Calculated properties

compound	case	functional	remark	Rh 3d5/2 core-level binding energy relative to E_F (calibrated against one experimental peak) [eV]	Rh 3d5/2 CLS relative to the substrate component [eV]	initial-state contribution to the Rh 3d5/2 core-level shift relative to the substrate peak [eV]	final-state component of the Rh 3d5/2 CLS (referenced to the substrate line) [eV]
adsorbate-free Rh (111) facet	surface Rh atom (bonded to H and 9 Rh, and to Si of the adsorbate; 0.1 Å above the adsorbate-free surface's top heavy atom; one of 3 alike) beside reacted SiH3(NMe2) (split into C2H6NSi (on Rh) and 3 × H (on Rh)), coverage 1.01 per nm²	r²SCAN ΔSCF on r²SCAN+rVV10 geometries	its lab check passed, but had no case like this; other products may be lower	307.05	-0.17	-0.43	0.26